Simulation summary

## Mg2SeTe (I-42d), (100) biaxial strain, ε = -1.5%
GW (G₀W₀@r²SCAN) results
calculated smallest direct gap: 3.978 eV

## PtSnS2Te2 (P2/m), uniaxial [100] strain of -2.4%
r²SCAN+D3(BJ) results
calculated smallest direct gap: 0.353 eV

## orthorhombic SiS2, uniaxial [100] strain of -1.5%
DD-RSH-CAM results
calculated smallest direct gap: 5.557 eV

## CdZn5O6 (P31m), on the lattice of MgZn5O6
HSE results
calculated smallest direct gap: 2.199 eV